Calculations on a trigonal AlAs3Ga5N3(10-10) slab in P31m (16.0 Å thick film) with r²SCAN+SOC (remark: doubtful: it includes the strain energy of another functional's geometry) yield a surface energy σ of -0.26 J m-2. With HISS, we obtain for an orthorhombic GaHf3N(110) slab in Cmcm (6.4 Å thick film) a calculated band gap Eg of 0.00 eV. Calculations on a monoclinic Cd3SSe2(010) slab in Cc (19.1 Å thick film) with r²SCAN+D3(BJ)-ATM+SOC yield a surface energy σ of 0.51 J m-2. With optB88-vdW, we obtain for the Sc_Ti defect in a sheet of HfS8Ti2Zr (site fraction 1/6) (remark: doubtful) an electron work function of 6.74 eV. With rev-vdW-DF2, we obtain for monoclinic Bi6S4Se2Te3 in Cm a volume of 29.4 Å³/atom. Calculations on a neutral Rh-on-Ni antisite in Rh2NiGa3 in P4/mmm (24-atom cell, from the pure elements) with DFT-PBEsol yield an energy of formation of -0.49 eV. With r²SCAN+D3(BJ)-ATM, we obtain for the (110) facet of orthorhombic potassium peroxide (KO) in Cmce (4.8 Å thick film) a surface energy σ of 0.47 J m-2. Calculations on the As_P defect in tetragonal Ba4GeP in P4/mmm (site fraction 1/4) with DFT-PBEsol yield a N(E) within ~0.4 eV of EF of 0.643 states/eV per atom. With HISS, we obtain for a tetragonal BiLa2Te(101) slab in I41/amd (11.6 Å thick film) (remark: doubtful: it includes the strain energy of another functional's geometry) a surface energy σ of 0.75 J m-2. With HSE12, we obtain for the neutral Se_Te defect (next to 4 Cd) in monoclinic Cd5HgSe4Te2 in Cm (36-atom supercell) a calculated widest band gap in the vicinity of the Fermi level of 1.371 eV and a calculated E_gap (HOMO-LUMO) of 1.371 eV. Calculations on a neutral La vacancy in LaNiAl4Ge2 in R-3m (32-atom cell, from the pure elements) with DFT-HSE06 (remark: doubtful: it includes the strain energy of another functional's geometry) yield an energy of formation of 4.41 eV. With DFT-PBEsol, we obtain for monoclinic Cu2RhSe4 in P2/m (remark: without LO-TO splitting) a maximum zone-center phonon frequency (no LO-TO splitting) of 261 cm^-1. Calculations on the (100) surface of SrMg2PtGe in I4mm (6.6 Å film) with SG4 yield a N(E) within ~0.2 eV of EF of 0.540 states/eV per atom. With optB88-vdW, we obtain for In2AlGa3As4Sb2 in P1 (remark: doubtful: it includes the strain energy of another functional's geometry) an alloy formation enthalpy from the Cm parent compounds InAl2As2Sb and InGa2As2Sb of -1.461 meV atom⁻¹. Calculations on monoclinic Al2MgS2Se2 in C2 with evGW0@r²SCAN yield a calculated band gap Eg of 4.51 eV. Calculations on a monoclinic MgPb2Se4Sn(010) slab in C2/m (10.4 Å thick film) with TM (remark: doubtful: it includes the strain energy of another functional's geometry) yield a surface energy σ of 0.52 J m-2.